sphalerite (zinc monosulfide), phosphorus replacing sulfur
functional: r2SCAN meta-GGA
Bader charge of the P atom in charge state -1: -0.94 e